Computed values

AlN(10-10) with each surface Al terminated by one F and each surface N by one H, etch step *AlF + *NH + HF(g) + HF(g) → *AlF-F + *NH-H + HF(g) (HF splitting its H-F bond over AlF and NH, with a second HF as the proton's relay), in-plane cell area of 0.93 nm² by HSE06-D3(BJ)//r2SCAN+rVV10 (remark: not checked against measurements) → reaction barrier measured from the adsorbed initial state 2.27 eV, E(TS) − E(separated reactants) 1.35 eV, Ea,rev (from adsorbed products) 0.43 eV
aminated monoclinic HfO2(001), with 3.8 bridging NH2 and 3.8 bridging OH per nm², after replacing 2.8 NH2 per nm² by Br, cell area 1.05 nm² by r2SCAN+rVV10 (remark: the starting surface has a lower form) → ⟨q_Bader⟩, added Br, CN_Hf = 1 -0.68 e, mean length of the Br-Hf bonds formed by added Br with Hf coordination number 1 2.644 angstrom
amorphous 5:1:6 indium-gallium-zinc oxide, In atom (bonded to 5 O at 2.06 to 2.24 Å), quenched, defect-free, sample ID 2 by HSE06 on r2SCAN geometries (remark: such values missed their lab check, which had only other elements; a learned potential made the glass) → ¹¹⁵In quadrupole coupling C_Q (eQV_zz/h) -262 MHz
first transition state in the aqueous cleavage of the Si-N bond of Si(NHSiH3)2(OH)-NHSiH3 (a cluster model of silicon nitride) by HF with H3PO4, 3 further explicit waters, etchant at 1 mol/L, its parts already together, associative path; at this point: Si-O forms by B3LYP-D4/C-PCM → Si-N bond distance (bond to the leaving group) 1.708 angstrom, absolute value of the imaginary frequency 91 cm^-1, forming Si–O bond distance 2.315 angstrom, angle between the forming bond and the leaving-group bond 82 °